| Formula | Symmetry | Theory | Result |
|---|---|---|---|
| MgCuZn2 | I4/mmm | PET-MAD-S 1.6 (machine-learned potential) | lowest optical phonon frequency at Γ (imaginary shown as negative) 114.0 cm-1 |
| tetragonal SbVO4 | I41/amd | DFT (PBEsol) | lowest optical phonon frequency at Γ (imaginary shown as negative) -120.0 cm-1 |
| orthorhombic Ca2MgRu2 | Immm | DFT (PBEsol) | lowest optical phonon frequency at Γ (imaginary shown as negative) 81.56 cm-1 |
| monoclinic K3Ag2AuF6 | C2/m | DFT (PBEsol) | lowest optical phonon frequency at Γ (imaginary shown as negative) -32.92 cm-1; mean electronic dielectric constant ε∞ 2.667; directionally averaged long-wavelength refractive index 1.633 |